DFT results

With r2SCAN, we obtain for Ge2 Pb1 Te3 [Cm] ((001) plane strained biaxially by -1%) (remark: doubtful) a static dielectric constant of 47.1.
Calculations on Sb2ScAlO6 [R3m] (+2.25% shear strain between [1-100] and [0001]) with r2SCAN yield a static dielectric constant of 13.0.
With r2SCAN, we obtain for Bi2 Na1 O6 Sc1 [R3] (+3% (0001) biaxial strain, out-of-plane dimension fixed) (remark: doubtful) a static dielectric constant of 30.6.
With PBEsol, we obtain for LiNbO3-type zinc tin trioxide (+3% uniaxial strain parallel to [1-100]) (remark: doubtful) a static dielectric constant of 17.6.
Calculations on As1 Be2 Li2 P1 [P4mm] with PBEsol yield a static dielectric constant of 15.1.
With PBEsol, we obtain for Br6 Cs1 Mg1 Sb1 [P312] a static dielectric constant of 8.8.
With PBEsol, we obtain for InVO4 [Cmcm] (-1.6% uniaxial strain along [100]) a static dielectric constant of 9.3.
With r2SCAN, we obtain for Al1 In1 O6 W1 [P-31c] ((0001) plane strained biaxially by +3%) a static dielectric constant of 26.7.
Calculations on Li2CdGeSe2S2 [P1] with PBEsol yield a static dielectric constant of 8.5.
With PBEsol, we obtain for ScNbO4 (scandium orthoniobate) [Cmc21] a static dielectric constant of 26.0.
With r2SCAN, we obtain for Na2CaGeCl6 [R3] a static dielectric constant of 14.5.
Calculations on Ba2Nb2O7 [C2/m] (+3% uniaxial strain along [010]) with PBEsol yield a static dielectric constant of 8.7.
With PBEsol, we obtain for LaZrBiO6 [P312] (on the lattice of LaZrSbO6) a static dielectric constant of 20.1.
Calculations on Cs2 F6 Pb1 Zn1 [Fm-3m] with r2SCAN yield a static dielectric constant of 11.3.
Calculations on HP-Bi2O3 [P31c] (-0.8% biaxial strain in the (10-10) plane) with r2SCAN yield a static dielectric constant of 40.7. Experiment gives unstrained Bi2O3 (P21/c) a static permittivity of 18.2 (298 K, at 2 MHz).
With r2SCAN, we obtain for Ba2 Br5 Cl1 Sr1 [Cm] a static dielectric constant of 7.9.
Calculations on Ba2AlTaO6 (barium aluminum tantalate) [Fm-3m] (P = 2 GPa) with r2SCAN yield a static dielectric constant of 22.7.
With PBEsol, we obtain for Cd4Zn2Se5Te [Cm] (remark: doubtful) a static dielectric constant of 11.1.
With r2SCAN, we obtain for In3ScO6 [R-3] a static dielectric constant of 13.4.
With r2SCAN, we obtain for CaBi2ZrO6 [R-3] a static dielectric constant of 47.3.
With r2SCAN, we obtain for Be1 Cd3 S4 [P-43m] (+1% (001) biaxial strain, out-of-plane dimension fixed) a static dielectric constant of 9.3.
Calculations on Mg6 O8 Zr1 [Fm-3m] with PBEsol+U+D3(BJ)-ATM yield a static dielectric constant of 12.1.
Calculations on Be1 S2 Se2 Zn3 [Cmm2] ((001) plane strained biaxially by -1%) with r2SCAN yield a static dielectric constant of 8.6.
With r2SCAN, we obtain for YCd2NbO6 [R3] a static dielectric constant of 24.9.
Calculations on BaIn2O4 [Fd-3m] (at 3 GPa) with PBEsol yield a static dielectric constant of 10.7.
With PBEsol, we obtain for Bi2 Ca1 Hf1 O6 [R3] a static dielectric constant of 37.3.
With PBEsol, we obtain for BaSr8As6 [R-3] (remark: doubtful) a static dielectric constant of 18.3.
Calculations on rhombohedral potassium metaniobate [R3m] with r2SCAN+D3(BJ)-ATM yield a static dielectric constant of 37.1. Experiment gives KNbO3 (Amm2) a static permittivity of 1000 (component associated with r42).
Calculations on PbCuAgGeS3Se [P1] with PBEsol yield a static dielectric constant of 23.1.
With r2SCAN, we obtain for Cd2SiO4 [C2/m] a static dielectric constant of 38.4.
Calculations on ordered Ga0.8Al0.2P [I-4m2] with PBEsol yield a static dielectric constant of 12.2.
Calculations on Mg4GeSe3S2 [Cm] with PBEsol (remark: doubtful) yield a static dielectric constant of 52.9.